First-principles data

[WC] Cu1 Fe1 Mo1 Zn1 (P4mm, #99): DOS near EF (about ±0.2 eV) = 0.612 states/eV per atom, average vF = 3.458 10⁵ m/s, near-EF spin polarization = -35.09 %, largest local spin magnetic moment μ_spin = 2.438 μ_B
[WC] Au3 Bi2 Sb1 (P3m1, #156): DOS near EF (about ±0.2 eV) = 0.578 states/eV per atom
[GGA-PBEsol] Br6 Cu1 Pb1 Sn1 (P312, #149), pressurized to 8 GPa: DOS near EF (about ±0.2 eV) = 0.206 states/eV per atom
[r²SCAN] NbCo2Al (P4/mmm): DOS near EF (about ±0.2 eV) = 0.684 states/eV per atom, average vF = 4.083 10⁵ m/s
[r²SCAN+rVV10] Sn2GeSi2 (Imm2): DOS near EF (about ±0.2 eV) = 0.040 states/eV per atom
[LDA] Br1 P1 W1 (P-6m2, #187), at the lattice parameters of WPCl: DOS near EF (about ±0.2 eV) = 0.746 states/eV per atom
[GGA-PBE] CuAl3 (R-3m), +1% biaxial strain in the (11-20) plane: DOS near EF (about ±0.2 eV) = 0.356 states/eV per atom, elastic strain energy = 0.999 meV per atom
[LDA] Co1 Ge1 Ni1 Si1 (Pmc2_1, #26), uniaxial [100] strain of -4.5%, laterally clamped: DOS near EF (about ±0.2 eV) = 0.336 states/eV per atom, elastic strain energy = 17.02 meV per atom, applied uniaxial stress (σ > 0 for tension) = -10.33 GPa
[GGA-PBE] Bi1 Ge1 Mg1 P1 (R3m, #160) (remark: doubtful): DOS near EF (about ±0.2 eV) = 0.368 states/eV per atom
[GGA-PBEsol] α-MoB2 (P6/mmm, #191): DOS near EF (about ±0.2 eV) = 0.495 states/eV per atom, average vF = 6.427 10⁵ m/s
[WC] Ba2RuTaO6 (Fm-3m): DOS near EF (about ±0.2 eV) = 0.364 states/eV per atom, near-EF spin polarization = -81.99 %, largest local spin magnetic moment μ_spin = 0.689 μ_B
[GGA-PBEsol] Ag2 Cu3 Ni1 Sn2 (Pm, #6): DOS near EF (about ±0.2 eV) = 0.351 states/eV per atom